Relaxed structures from a DFT study of Si on As's site at the As core of the perfect 60° dislocation in GaAs (F-43m)

They can include metastable forms and reference structures, such as a clean host or a free molecule. Learned potentials proposed many of the starting structures, and made any amorphous part.

The defect in the dipole's cell (As287Ga288Si), relaxed in r2SCAN:
576
Lattice="18.9511 -19.7375 -0.8986 22.6495 19.7375 0.508 0 0 16.0337" pbc="T T T"
As 24.823 -0.431 -0.227
As 23.014 -3.706 0.011
Ga 18.333 -2.876 -0.006
Ga 25.322 -2.869 0.014
Ga 23.184 -6.171 0.14
As 16.095 -3.751 0.083
As 20.649 -16.861 0.211
Ga 23.04 -16.037 0.207
As 23.201 -13.564 0.237
As 25.61 -10.275 0.231
Ga 20.934 -9.454 0.222
As 20.876 -6.991 0.162
As 27.959 -6.918 0.206
Ga 16.27 -6.191 0.221
As 30.337 -3.433 0.189
Ga 16.124 -16.037 0.269
As 16.28 -13.583 0.328
Ga 25.573 -12.772 0.253
Ga 18.586 -12.743 0.266
As 18.628 -10.286 0.267
Ga 27.956 -9.44 0.27
Ga 30.3 -5.992 0.272
Ga 14.073 -9.48 0.386
As 14.013 -7.059 0.388
Ga 11.638 -3.009 0.412
As 11.125 -0.639 0.37
As 11.788 -10.29 0.513
Ga 32.875 -2.739 0.495
Ga 9.476 -6.366 0.623
As 7.162 -7.049 0.727
As 40.427 -0.437 0.665
As 33.502 -0.318 0.74
Ga 35.913 0.444 0.695
As 9.468 -3.987 0.751
As 36.461 2.867 0.84
Ga 5.174 -2.843 0.879
Ga 1.201 0.442 1.048
Ga 32.14 3.971 1.01
Ga 34.448 7.043 0.963
As 5.732 -0.442 1.073
Ga 8.152 0.415 1.066
Si 8.817 2.746 1.144
As 29.904 3.112 1.147
As 32.133 6.359 1.063
As 11.317 5.979 1.248
Ga 27.562 7.077 1.243
Ga 29.815 10.282 1.166
Ga 11.237 3.387 1.258
Ga 13.63 6.918 1.325
As 13.657 9.445 1.274
As 27.522 9.496 1.26
Ga 15.997 10.271 1.349
Ga 25.332 13.592 1.342
Ga 25.446 3.744 1.416
As 18.401 6.152 1.408
As 25.313 6.189 1.355
Ga 20.706 6.981 1.405
As 20.667 9.444 1.377
Ga 22.971 10.282 1.353
As 23.028 12.739 1.382
As 16.063 12.76 1.355
Ga 18.422 13.557 1.398
As 25.508 16.042 1.423
As 14.435 -0.537 1.542
As 16.247 2.836 1.463
As 23.21 2.861 1.507
Ga 18.548 3.685 1.493
As 18.622 16.021 1.46
Ga 20.996 16.865 1.467
Ga 16.665 0.389 1.666
Ga 23.619 0.421 1.734
As 21.362 -0.439 1.75
As 28.273 -0.356 1.775
As 19.517 -3.715 2.021
Ga 21.794 -2.88 1.984
As 26.604 -3.655 2.063
Ga 14.926 -2.917 2.067
Ga 28.949 -2.77 2.122
Ga 30.269 0.904 2.068
Ga 19.54 -16.026 2.221
Ga 22.051 -12.739 2.238
As 22.098 -10.27 2.229
Ga 24.43 -9.453 2.223
As 17.422 -7.012 2.226
As 24.39 -6.975 2.16
Ga 19.702 -6.17 2.157
Ga 26.718 -6.136 2.185
As 17.201 -16.885 2.26
As 19.716 -13.566 2.263
Ga 15.186 -12.73 2.346
As 29.119 -10.319 2.293
Ga 17.488 -9.46 2.275
As 31.476 -6.886 2.307
As 15.203 -10.296 2.375
Ga 12.872 -6.262 2.409
As 12.745 -3.851 2.395
Ga 10.642 -9.521 2.54
Ga 33.852 -6.123 2.454
As 34.014 -3.637 2.506
As 10.615 -7.125 2.599
Ga 36.45 -2.863 2.57
As 36.969 -0.433 2.689
Ga 39.353 0.42 2.678
Ga 6.075 -6.204 2.755
Ga 8.463 -3.087 2.801
Ga 32.571 0.73 2.788
As 6.16 -3.776 2.858
Ga 35.464 3.788 2.863
As 35.543 6.21 2.946
As 2.275 -0.414 3.047
As 33.172 3.086 2.983
As 9.051 -0.73 3.081
Ga 4.658 0.445 3.064
As 5.215 2.866 3.114
Ga 7.697 3.604 3.081
Ga 30.998 7.117 3.091
As 30.966 9.517 3.148
Ga 28.762 3.905 3.169
As 7.76 6.11 3.172
As 28.718 6.312 3.23
Ga 10.137 6.883 3.218
As 12.661 2.712 3.289
As 24.112 9.457 3.349
Ga 12.485 10.318 3.256
Ga 26.393 10.307 3.28
As 26.427 12.742 3.33
Ga 13.137 0.255 3.425
As 26.598 2.915 3.426
Ga 14.971 3.63 3.423
As 14.872 6.12 3.351
As 21.88 6.16 3.414
Ga 17.196 6.963 3.398
Ga 24.159 7.007 3.363
As 17.177 9.442 3.361
Ga 19.504 10.263 3.381
As 19.571 12.729 3.399
Ga 21.9 13.565 3.395
Ga 24.435 16.894 3.44
As 19.764 2.858 3.522
Ga 22.037 3.703 3.495
As 22.099 16.023 3.462
As 17.895 -0.443 3.718
Ga 20.155 0.412 3.713
Ga 27.043 0.498 3.727
As 24.822 -0.431 3.781
As 23.014 -3.706 4.019
Ga 18.333 -2.876 4.002
Ga 25.321 -2.869 4.022
Ga 23.184 -6.171 4.148
As 16.095 -3.751 4.09
As 20.643 -16.861 4.222
Ga 23.028 -16.031 4.207
As 23.195 -13.56 4.245
As 25.608 -10.269 4.242
Ga 20.934 -9.454 4.229
As 20.876 -6.992 4.169
As 27.959 -6.919 4.214
Ga 16.269 -6.191 4.229
As 30.337 -3.434 4.198
Ga 16.124 -16.037 4.277
As 16.28 -13.583 4.337
Ga 25.562 -12.762 4.256
Ga 18.586 -12.743 4.274
As 18.628 -10.286 4.275
Ga 27.956 -9.441 4.276
Ga 30.3 -5.992 4.28
Ga 14.073 -9.48 4.394
As 14.013 -7.058 4.396
Ga 11.644 -3.017 4.421
As 11.133 -0.649 4.386
As 11.788 -10.29 4.522
Ga 32.875 -2.74 4.504
Ga 9.477 -6.371 4.632
As 7.163 -7.05 4.736
As 40.427 -0.437 4.674
As 33.501 -0.318 4.748
Ga 35.913 0.444 4.704
As 9.472 -3.993 4.76
As 36.461 2.866 4.848
Ga 5.175 -2.848 4.885
Ga 32.14 3.97 5.018
Ga 34.448 7.043 4.971
As 5.714 -0.436 5.076
Ga 8.148 0.34 5.063
Ga 1.2 0.442 5.054
As 8.817 2.756 5.148
As 32.133 6.358 5.072
As 29.903 3.112 5.155
Ga 29.815 10.282 5.175
Ga 11.349 3.437 5.263
As 11.312 5.997 5.252
Ga 13.643 6.917 5.331
Ga 27.562 7.076 5.252
As 13.655 9.442 5.282
As 27.522 9.496 5.268
Ga 25.332 13.592 5.35
Ga 25.446 3.744 5.424
As 18.402 6.152 5.415
As 25.313 6.189 5.364
Ga 20.707 6.982 5.413
As 20.668 9.444 5.385
Ga 15.997 10.269 5.356
Ga 22.972 10.282 5.361
As 23.028 12.739 5.39
As 16.062 12.759 5.363
Ga 18.422 13.556 5.406
As 25.507 16.043 5.431
As 14.443 -0.541 5.55
As 16.251 2.835 5.469
As 23.21 2.861 5.515
Ga 18.551 3.685 5.502
As 18.621 16.021 5.468
Ga 20.996 16.864 5.475
Ga 16.672 0.388 5.676
Ga 23.619 0.422 5.742
As 21.362 -0.438 5.758
As 28.273 -0.357 5.783
As 19.517 -3.715 6.029
Ga 21.794 -2.879 5.992
As 26.604 -3.655 6.071
Ga 14.93 -2.921 6.076
Ga 28.949 -2.771 6.13
Ga 30.269 0.904 6.076
Ga 19.536 -16.025 6.231
Ga 22.047 -12.737 6.248
As 22.097 -10.269 6.238
Ga 24.427 -9.45 6.234
As 17.422 -7.013 6.234
As 24.389 -6.973 6.17
Ga 19.702 -6.17 6.165
Ga 26.718 -6.137 6.194
As 17.199 -16.884 6.27
As 19.714 -13.565 6.273
As 29.118 -10.32 6.301
Ga 17.488 -9.46 6.284
As 31.475 -6.888 6.316
Ga 15.185 -12.73 6.354
As 15.203 -10.296 6.384
Ga 12.874 -6.264 6.419
As 12.748 -3.853 6.405
Ga 10.643 -9.523 6.55
Ga 33.852 -6.124 6.462
As 34.014 -3.638 6.515
As 10.617 -7.126 6.609
Ga 36.45 -2.864 6.579
As 36.969 -0.433 6.697
Ga 39.352 0.419 6.687
Ga 6.076 -6.204 6.763
Ga 8.465 -3.089 6.801
Ga 32.571 0.73 6.796
As 6.161 -3.774 6.866
Ga 35.464 3.788 6.871
As 33.172 3.085 6.991
As 35.543 6.21 6.954
As 9.05 -0.724 7.099
As 2.273 -0.414 7.055
Ga 4.656 0.439 7.079
As 5.206 2.866 7.114
Ga 7.662 3.617 7.145
Ga 30.998 7.117 7.099
Ga 28.762 3.905 7.177
As 7.761 6.112 7.17
As 28.719 6.312 7.238
Ga 10.141 6.883 7.237
As 30.966 9.517 7.157
As 12.667 2.706 7.314
Ga 12.486 10.315 7.265
Ga 26.394 10.308 7.288
As 26.427 12.743 7.338
Ga 13.147 0.24 7.434
As 26.598 2.915 7.434
Ga 14.985 3.633 7.431
As 14.876 6.121 7.361
As 21.881 6.16 7.422
Ga 17.201 6.964 7.406
Ga 24.16 7.008 7.372
As 17.177 9.443 7.37
As 24.112 9.457 7.358
Ga 19.505 10.263 7.389
As 19.571 12.729 7.407
Ga 21.9 13.565 7.403
Ga 24.435 16.892 7.449
As 19.765 2.858 7.531
Ga 22.039 3.704 7.504
As 22.099 16.023 7.47
As 17.898 -0.444 7.727
Ga 20.158 0.412 7.722
Ga 27.044 0.498 7.735
As 24.823 -0.431 7.789
As 23.014 -3.704 8.027
Ga 18.335 -2.877 8.011
Ga 25.322 -2.869 8.031
As 16.097 -3.752 8.099
As 20.646 -16.86 8.228
Ga 23.031 -16.028 8.224
As 25.609 -10.274 8.248
Ga 20.933 -9.454 8.239
As 20.876 -6.991 8.178
As 27.959 -6.921 8.223
Ga 16.271 -6.192 8.238
Ga 23.182 -6.168 8.157
As 30.336 -3.435 8.206
Ga 16.122 -16.037 8.286
As 16.279 -13.582 8.345
As 23.194 -13.559 8.254
Ga 25.561 -12.768 8.27
Ga 18.585 -12.742 8.283
As 18.627 -10.285 8.284
Ga 27.956 -9.443 8.287
Ga 30.3 -5.994 8.289
Ga 14.074 -9.481 8.403
As 14.015 -7.059 8.406
Ga 11.645 -3.016 8.429
As 11.138 -0.644 8.399
As 11.789 -10.292 8.53
Ga 32.875 -2.74 8.512
Ga 9.477 -6.367 8.638
As 7.163 -7.049 8.744
As 40.427 -0.437 8.682
Ga 35.912 0.443 8.712
As 9.471 -3.987 8.765
As 33.501 -0.319 8.757
Ga 5.175 -2.852 8.895
As 36.46 2.866 8.857
Ga 32.14 3.97 9.026
Ga 34.448 7.041 8.98
As 5.71 -0.437 9.09
Ga 8.139 0.333 9.084
Ga 1.201 0.442 9.065
As 32.133 6.358 9.08
As 8.823 2.745 9.157
As 29.903 3.111 9.164
Ga 29.816 10.282 9.183
Ga 11.358 3.446 9.283
As 11.314 6 9.267
Ga 13.648 6.918 9.343
Ga 27.563 7.077 9.26
As 13.656 9.443 9.292
As 27.523 9.497 9.277
Ga 25.447 3.744 9.432
As 18.403 6.152 9.425
As 25.313 6.189 9.372
Ga 20.708 6.982 9.421
As 20.668 9.444 9.394
Ga 15.999 10.269 9.366
Ga 22.972 10.282 9.369
As 23.028 12.739 9.399
As 16.063 12.759 9.371
Ga 18.422 13.556 9.414
Ga 25.333 13.592 9.358
As 25.506 16.043 9.439
As 16.252 2.835 9.48
As 23.211 2.861 9.523
Ga 18.553 3.686 9.509
As 18.621 16.021 9.477
Ga 20.996 16.864 9.484
As 14.446 -0.541 9.561
Ga 16.675 0.388 9.684
As 21.363 -0.438 9.767
As 28.273 -0.357 9.791
Ga 23.62 0.422 9.751
As 19.518 -3.715 10.038
Ga 21.795 -2.879 10.001
As 26.604 -3.655 10.079
Ga 14.931 -2.923 10.085
Ga 28.949 -2.771 10.138
Ga 30.269 0.903 10.085
Ga 19.538 -16.025 10.24
As 22.097 -10.269 10.246
Ga 24.427 -9.45 10.241
As 17.423 -7.013 10.243
As 24.389 -6.973 10.176
Ga 19.702 -6.171 10.174
Ga 26.718 -6.137 10.202
As 17.2 -16.884 10.277
As 19.714 -13.565 10.281
Ga 22.047 -12.737 10.261
As 29.118 -10.32 10.311
Ga 17.488 -9.46 10.293
As 31.476 -6.888 10.324
Ga 15.185 -12.73 10.364
As 15.203 -10.296 10.393
Ga 12.874 -6.263 10.427
As 12.748 -3.852 10.415
Ga 33.852 -6.124 10.471
As 34.014 -3.638 10.523
Ga 10.643 -9.522 10.556
As 10.617 -7.126 10.614
Ga 36.45 -2.864 10.587
As 36.969 -0.433 10.705
Ga 39.353 0.42 10.695
Ga 6.076 -6.204 10.772
Ga 8.463 -3.09 10.811
Ga 32.571 0.73 10.805
As 6.16 -3.775 10.877
Ga 35.463 3.788 10.881
As 33.172 3.086 11
As 35.543 6.21 10.963
As 9.044 -0.726 11.116
As 2.273 -0.414 11.065
Ga 4.656 0.438 11.097
As 5.207 2.865 11.127
Ga 30.998 7.117 11.107
Ga 7.662 3.616 11.158
Ga 28.762 3.905 11.186
As 7.761 6.112 11.181
As 28.719 6.312 11.247
As 30.966 9.517 11.165
As 12.668 2.706 11.329
Ga 10.141 6.884 11.256
Ga 12.486 10.316 11.276
Ga 26.394 10.308 11.297
As 26.427 12.743 11.347
Ga 13.148 0.24 11.443
As 26.598 2.915 11.443
Ga 14.986 3.634 11.441
As 14.876 6.121 11.373
As 21.881 6.16 11.431
Ga 17.202 6.964 11.416
Ga 24.16 7.008 11.38
As 17.178 9.443 11.379
As 24.112 9.457 11.366
Ga 19.506 10.263 11.398
As 19.571 12.729 11.416
Ga 21.9 13.565 11.412
As 19.766 2.858 11.539
Ga 22.04 3.704 11.512
As 22.099 16.024 11.479
Ga 24.435 16.892 11.459
As 17.898 -0.444 11.737
Ga 20.159 0.412 11.731
Ga 27.044 0.498 11.743
As 24.823 -0.431 11.798
As 23.015 -3.706 12.036
Ga 18.335 -2.877 12.02
Ga 25.322 -2.869 12.039
As 16.097 -3.752 12.109
As 20.646 -16.86 12.235
Ga 23.032 -16.031 12.243
Ga 20.934 -9.454 12.249
As 20.877 -6.992 12.187
As 27.959 -6.918 12.231
Ga 16.27 -6.192 12.247
Ga 23.184 -6.171 12.166
As 30.337 -3.434 12.214
Ga 16.124 -16.037 12.294
As 23.196 -13.56 12.263
Ga 25.563 -12.761 12.282
Ga 18.586 -12.743 12.293
As 18.628 -10.286 12.293
As 25.608 -10.268 12.253
Ga 27.956 -9.44 12.298
Ga 30.3 -5.992 12.297
As 16.28 -13.583 12.354
Ga 14.073 -9.48 12.411
As 14.014 -7.058 12.415
Ga 11.644 -3.015 12.439
As 11.137 -0.642 12.407
As 11.788 -10.289 12.539
Ga 32.875 -2.739 12.52
Ga 9.478 -6.371 12.644
As 40.428 -0.437 12.691
Ga 35.913 0.444 12.721
As 7.163 -7.05 12.752
As 9.472 -3.992 12.771
As 33.501 -0.318 12.765
Ga 5.175 -2.848 12.906
As 36.461 2.866 12.865
Ga 32.14 3.971 13.035
Ga 34.448 7.043 12.988
As 5.714 -0.436 13.103
Ga 8.149 0.339 13.107
Ga 1.201 0.442 13.076
As 32.133 6.359 13.089
As 8.818 2.753 13.167
As 29.903 3.112 13.173
Ga 29.815 10.282 13.191
Ga 11.353 3.438 13.301
As 11.312 5.998 13.282
Ga 27.562 7.076 13.268
As 13.655 9.443 13.301
As 27.523 9.496 13.285
Ga 25.446 3.744 13.441
As 18.403 6.152 13.434
As 25.313 6.189 13.381
Ga 13.644 6.918 13.354
Ga 20.708 6.982 13.43
As 20.668 9.444 13.402
Ga 15.998 10.269 13.375
Ga 22.972 10.282 13.378
As 23.028 12.739 13.407
As 16.063 12.759 13.38
Ga 18.422 13.556 13.423
Ga 25.332 13.592 13.367
As 25.507 16.043 13.449
As 16.253 2.837 13.489
As 23.211 2.861 13.532
Ga 18.553 3.686 13.517
As 18.622 16.021 13.485
Ga 20.997 16.864 13.493
As 14.444 -0.539 13.571
Ga 16.673 0.39 13.692
As 21.362 -0.439 13.776
As 28.274 -0.356 13.8
Ga 23.62 0.422 13.759
As 19.517 -3.715 14.047
Ga 21.795 -2.88 14.01
As 26.604 -3.655 14.088
Ga 14.929 -2.921 14.094
Ga 28.95 -2.77 14.147
Ga 30.269 0.904 14.093
Ga 19.54 -16.026 14.249
As 24.391 -6.975 14.186
Ga 19.702 -6.17 14.183
Ga 26.718 -6.136 14.211
As 17.201 -16.884 14.286
As 19.716 -13.566 14.29
Ga 22.051 -12.739 14.27
As 22.098 -10.27 14.255
As 29.12 -10.317 14.319
Ga 17.489 -9.46 14.302
Ga 24.43 -9.453 14.251
As 17.423 -7.012 14.252
As 31.476 -6.885 14.332
Ga 15.186 -12.73 14.372
As 15.203 -10.296 14.401
Ga 12.872 -6.262 14.435
As 12.746 -3.851 14.424
Ga 33.853 -6.122 14.48
As 34.014 -3.637 14.532
Ga 10.642 -9.52 14.566
As 10.615 -7.123 14.625
Ga 36.451 -2.863 14.596
As 36.97 -0.432 14.714
Ga 39.353 0.42 14.704
Ga 6.074 -6.205 14.78
Ga 8.462 -3.099 14.815
Ga 32.571 0.73 14.813
As 6.158 -3.779 14.885
Ga 35.464 3.789 14.888
As 33.172 3.086 15.008
As 35.543 6.211 14.971
As 9.019 -0.742 15.135
As 2.277 -0.413 15.073
Ga 4.661 0.446 15.112
As 5.223 2.867 15.13
Ga 30.998 7.117 15.116
Ga 7.706 3.606 15.224
Ga 28.762 3.906 15.194
As 7.762 6.113 15.179
As 30.966 9.518 15.173
As 28.718 6.313 15.255
Ga 10.138 6.886 15.273
Ga 12.485 10.319 15.285
Ga 26.393 10.307 15.305
Ga 13.134 0.257 15.443
As 12.664 2.718 15.353
Ga 14.976 3.634 15.447
As 14.874 6.122 15.382
As 21.88 6.16 15.439
Ga 17.198 6.964 15.424
Ga 24.159 7.007 15.389
As 17.178 9.444 15.388
As 24.111 9.456 15.375
Ga 19.505 10.263 15.406
As 19.571 12.73 15.425
As 26.425 12.741 15.355
Ga 21.9 13.566 15.421
As 19.764 2.858 15.548
As 26.598 2.915 15.451
Ga 22.038 3.703 15.521
As 22.1 16.024 15.487
Ga 24.436 16.894 15.468
As 17.895 -0.443 15.745
Ga 20.156 0.412 15.739
Ga 27.044 0.498 15.752
